formula, theory, remark, reaction enthalpy ΔH at T = 298 K [eV]
the reaction MoOF4(g) + 19/9 CH3CH(CH3)OH(g) → Mo(s) + 2 CH3C(CH3)O(g) + 1/3 CO2(g) + 4/9 H2O(g) + 4 HF(g), ωB97M-V with measured sublimation enthalpies, this method missed its lab check, 1.15